Calculated properties

pair of neutral Sn and La atoms in vacuum, screened-to-unscreened ratio of the internuclear potential, for the lowest state found by scalar-relativistic r²SCAN (remark: not checked against measurements; r2SCAN's free La atom has a configuration that isn't the lowest in CCSD(T)) -> Coulomb screening factor for atoms 1.2 Å apart 0.00401, Coulomb screening factor for atoms 1.3 Å apart 0.00300, Coulomb screening factor for atoms 1.4 Å apart 0.00225, Coulomb screening factor for atoms 1.5 Å apart 0.00167, Coulomb screening factor for atoms 1.6 Å apart 0.00122, Coulomb screening factor for atoms 1.8 Å apart 0.000607
an isolated pair of neutral Pd and Tl atoms, lowest electronic state found, the interaction energy over the bare nuclei's repulsion by scalar-relativistic r²SCAN (remark: not checked against measurements; lacks spin-orbit coupling, which matters here) -> Coulomb screening factor for atoms 1.8 Å apart 0.000234, Coulomb screening factor for atoms 2 Å apart 3.29e-05, Coulomb screening factor for atoms 2.2 Å apart -6.13e-05, Coulomb screening factor for atoms 2.4 Å apart -0.000101
pair of neutral Fe and Ir atoms in vacuum, screened-to-unscreened ratio of the internuclear potential, for the lowest state found by scalar-relativistic r²SCAN (remark: not checked against measurements; lacks spin-orbit coupling, which matters here) -> Coulomb screening factor for atoms 1 Å apart 0.00476, Coulomb screening factor for atoms 1.1 Å apart 0.00308, Coulomb screening factor for atoms 1.2 Å apart 0.00195, Coulomb screening factor for atoms 1.3 Å apart 0.00120, Coulomb screening factor for atoms 1.4 Å apart 0.000716, Coulomb screening factor for atoms 1.5 Å apart 0.000393
pair of neutral He and Mg atoms in vacuum, screened-to-unscreened ratio of the internuclear potential, for the lowest state found by scalar-relativistic r²SCAN (remark: not checked against measurements) -> Coulomb screening factor for atoms 0.05 Å apart 0.730, Coulomb screening factor for atoms 0.07 Å apart 0.658, Coulomb screening factor for atoms 0.1 Å apart 0.569, Coulomb screening factor for atoms 0.125 Å apart 0.505, Coulomb screening factor for atoms 0.15 Å apart 0.448, Coulomb screening factor for atoms 0.2 Å apart 0.355
pair of neutral H and Ne atoms in vacuum, screened-to-unscreened ratio of the internuclear potential, for the lowest state found by scalar-relativistic r²SCAN (remark: not checked against measurements) -> Coulomb screening factor for atoms 0.05 Å apart 0.742, Coulomb screening factor for atoms 0.07 Å apart 0.671, Coulomb screening factor for atoms 0.1 Å apart 0.585, Coulomb screening factor for atoms 0.125 Å apart 0.524, Coulomb screening factor for atoms 0.15 Å apart 0.469, Coulomb screening factor for atoms 0.2 Å apart 0.372
pair of neutral O and Ar atoms in vacuum, screened-to-unscreened ratio of the internuclear potential, for the lowest state found by scalar-relativistic r²SCAN (remark: not checked against measurements) -> Coulomb screening factor for atoms 0.8 Å apart 0.0284, Coulomb screening factor for atoms 0.9 Å apart 0.0179, Coulomb screening factor for atoms 1 Å apart 0.0112, Coulomb screening factor for atoms 1.1 Å apart 0.00701, Coulomb screening factor for atoms 1.2 Å apart 0.00444, Coulomb screening factor for atoms 1.3 Å apart 0.00291
pair of neutral Co and Rb atoms in vacuum, screened-to-unscreened ratio of the internuclear potential, for the lowest state found by scalar-relativistic r²SCAN (remark: not checked against measurements) -> Coulomb screening factor for atoms 0.6 Å apart 0.0378, Coulomb screening factor for atoms 0.7 Å apart 0.0257, Coulomb screening factor for atoms 0.8 Å apart 0.0167
pair of neutral Rb and Re atoms in vacuum, screened-to-unscreened ratio of the internuclear potential, for the lowest state found by scalar-relativistic r²SCAN (remark: not checked against measurements; lacks spin-orbit coupling, which matters here) -> Coulomb screening factor for atoms 3 Å apart -3.18e-05
pair of neutral Sc and Fe atoms in vacuum, screened-to-unscreened ratio of the internuclear potential, for the lowest state found by scalar-relativistic r²SCAN (remark: not checked against measurements) -> Coulomb screening factor for atoms 0.2 Å apart 0.260, Coulomb screening factor for atoms 0.25 Å apart 0.201, Coulomb screening factor for atoms 0.3 Å apart 0.155, Coulomb screening factor for atoms 0.35 Å apart 0.121, Coulomb screening factor for atoms 0.4 Å apart 0.0965, Coulomb screening factor for atoms 0.45 Å apart 0.0789
pair of neutral Cr and Ag atoms in vacuum, screened-to-unscreened ratio of the internuclear potential, for the lowest state found by scalar-relativistic r²SCAN (remark: not checked against measurements) -> Coulomb screening factor for atoms 0.25 Å apart 0.176, Coulomb screening factor for atoms 0.3 Å apart 0.137, Coulomb screening factor for atoms 0.35 Å apart 0.107, Coulomb screening factor for atoms 0.4 Å apart 0.0854, Coulomb screening factor for atoms 0.45 Å apart 0.0690, Coulomb screening factor for atoms 0.5 Å apart 0.0566
pair of neutral Li and Sb atoms in vacuum, screened-to-unscreened ratio of the internuclear potential, for the lowest state found by scalar-relativistic r²SCAN (remark: not checked against measurements) -> Coulomb screening factor for atoms 0.1 Å apart 0.463, Coulomb screening factor for atoms 0.125 Å apart 0.399, Coulomb screening factor for atoms 0.15 Å apart 0.350, Coulomb screening factor for atoms 0.2 Å apart 0.278, Coulomb screening factor for atoms 0.25 Å apart 0.222, Coulomb screening factor for atoms 0.3 Å apart 0.177
an isolated pair of neutral Ne and Kr atoms, lowest electronic state found, the interaction energy over the bare nuclei's repulsion by scalar-relativistic r²SCAN (remark: this method missed its lab check on noble gases' repulsion below 80 eV) -> Coulomb screening factor for atoms 1 Å apart 0.0125, Coulomb screening factor for atoms 1.1 Å apart 0.00943, Coulomb screening factor for atoms 1.2 Å apart 0.00736, Coulomb screening factor for atoms 1.3 Å apart 0.00585, Coulomb screening factor for atoms 1.4 Å apart 0.00463, Coulomb screening factor for atoms 1.5 Å apart 0.00361
pair of neutral Hg and Pb atoms in vacuum, screened-to-unscreened ratio of the internuclear potential, for the lowest state found by scalar-relativistic r²SCAN (remark: not checked against measurements) -> Coulomb screening factor for atoms 1 Å apart 0.00440, Coulomb screening factor for atoms 1.1 Å apart 0.00313
an isolated pair of neutral Ca and Sc atoms, lowest electronic state found, the interaction energy over the bare nuclei's repulsion by scalar-relativistic r²SCAN (remark: not checked against measurements) -> Coulomb screening factor for atoms 0.5 Å apart 0.0739, Coulomb screening factor for atoms 0.6 Å apart 0.0532, Coulomb screening factor for atoms 0.7 Å apart 0.0379, Coulomb screening factor for atoms 0.8 Å apart 0.0262, Coulomb screening factor for atoms 0.9 Å apart 0.0186, Coulomb screening factor for atoms 1 Å apart 0.0140
pair of neutral H and Te atoms in vacuum, screened-to-unscreened ratio of the internuclear potential, for the lowest state found by scalar-relativistic r²SCAN (remark: not checked against measurements) -> Coulomb screening factor for atoms 0.25 Å apart 0.230, Coulomb screening factor for atoms 0.3 Å apart 0.186, Coulomb screening factor for atoms 0.35 Å apart 0.150, Coulomb screening factor for atoms 0.4 Å apart 0.122, Coulomb screening factor for atoms 0.45 Å apart 0.0997, Coulomb screening factor for atoms 0.5 Å apart 0.0828
pair of neutral Cl and Pb atoms in vacuum, screened-to-unscreened ratio of the internuclear potential, for the lowest state found by scalar-relativistic r²SCAN (remark: not checked against measurements) -> Coulomb screening factor for atoms 0.3 Å apart 0.122, Coulomb screening factor for atoms 0.35 Å apart 0.0958, Coulomb screening factor for atoms 0.4 Å apart 0.0762, Coulomb screening factor for atoms 0.45 Å apart 0.0611, Coulomb screening factor for atoms 0.5 Å apart 0.0496, Coulomb screening factor for atoms 0.6 Å apart 0.0340
pair of neutral Ti and Rb atoms in vacuum, screened-to-unscreened ratio of the internuclear potential, for the lowest state found by scalar-relativistic r²SCAN (remark: not checked against measurements) -> Coulomb screening factor for atoms 0.6 Å apart 0.0416, Coulomb screening factor for atoms 0.7 Å apart 0.0300, Coulomb screening factor for atoms 0.8 Å apart 0.0216, Coulomb screening factor for atoms 0.9 Å apart 0.0155
pair of neutral Al and Rb atoms in vacuum, screened-to-unscreened ratio of the internuclear potential, for the lowest state found by scalar-relativistic r²SCAN (remark: not checked against measurements) -> Coulomb screening factor for atoms 0.5 Å apart 0.0727, Coulomb screening factor for atoms 0.6 Å apart 0.0498, Coulomb screening factor for atoms 0.7 Å apart 0.0346, Coulomb screening factor for atoms 0.8 Å apart 0.0254, Coulomb screening factor for atoms 0.9 Å apart 0.0194, Coulomb screening factor for atoms 1 Å apart 0.0151
pair of neutral Nb and Cs atoms in vacuum, screened-to-unscreened ratio of the internuclear potential, for the lowest state found by scalar-relativistic r²SCAN (remark: not checked against measurements) -> Coulomb screening factor for atoms 1.4 Å apart 0.00257, Coulomb screening factor for atoms 1.5 Å apart 0.00186, Coulomb screening factor for atoms 1.6 Å apart 0.00134, Coulomb screening factor for atoms 1.8 Å apart 0.000668, Coulomb screening factor for atoms 2 Å apart 0.000312, Coulomb screening factor for atoms 2.2 Å apart 0.000121
pair of neutral Mo and Sb atoms in vacuum, screened-to-unscreened ratio of the internuclear potential, for the lowest state found by scalar-relativistic r²SCAN (remark: not checked against measurements) -> Coulomb screening factor for atoms 1.4 Å apart 0.00229, Coulomb screening factor for atoms 1.5 Å apart 0.00163, Coulomb screening factor for atoms 1.6 Å apart 0.00114, Coulomb screening factor for atoms 1.8 Å apart 0.000455, Coulomb screening factor for atoms 2 Å apart 9.8e-05, Coulomb screening factor for atoms 2.2 Å apart -7.39e-05
an isolated pair of neutral Li and Be atoms, lowest electronic state found, the interaction energy over the bare nuclei's repulsion by scalar-relativistic r²SCAN (remark: not checked against measurements) -> Coulomb screening factor for atoms 1.2 Å apart 0.0375, Coulomb screening factor for atoms 1.3 Å apart 0.0313, Coulomb screening factor for atoms 1.4 Å apart 0.0248, Coulomb screening factor for atoms 1.5 Å apart 0.0189, Coulomb screening factor for atoms 1.6 Å apart 0.0137, Coulomb screening factor for atoms 1.8 Å apart 0.00600
pair of neutral V and Ag atoms in vacuum, screened-to-unscreened ratio of the internuclear potential, for the lowest state found by scalar-relativistic r²SCAN (remark: not checked against measurements; r2SCAN's free V atom has a configuration that isn't the lowest in CCSD(T)) -> Coulomb screening factor for atoms 0.9 Å apart 0.0115, Coulomb screening factor for atoms 1 Å apart 0.00802, Coulomb screening factor for atoms 1.1 Å apart 0.00564, Coulomb screening factor for atoms 1.2 Å apart 0.00398, Coulomb screening factor for atoms 1.3 Å apart 0.00280, Coulomb screening factor for atoms 1.4 Å apart 0.00194
an isolated pair of neutral Rh and I atoms, lowest electronic state found, the interaction energy over the bare nuclei's repulsion by scalar-relativistic r²SCAN (remark: not checked against measurements) -> Coulomb screening factor for atoms 0.35 Å apart 0.0914, Coulomb screening factor for atoms 0.4 Å apart 0.0722, Coulomb screening factor for atoms 0.45 Å apart 0.0588, Coulomb screening factor for atoms 0.5 Å apart 0.0486, Coulomb screening factor for atoms 0.6 Å apart 0.0332, Coulomb screening factor for atoms 0.7 Å apart 0.0223
pair of neutral Ru and Re atoms in vacuum, screened-to-unscreened ratio of the internuclear potential, for the lowest state found by scalar-relativistic r²SCAN (remark: not checked against measurements; lacks spin-orbit coupling, which matters here) -> Coulomb screening factor for atoms 1.1 Å apart 0.00313, Coulomb screening factor for atoms 1.2 Å apart 0.00201, Coulomb screening factor for atoms 1.3 Å apart 0.00125, Coulomb screening factor for atoms 1.4 Å apart 0.000729, Coulomb screening factor for atoms 1.5 Å apart 0.000386, Coulomb screening factor for atoms 1.6 Å apart 0.000162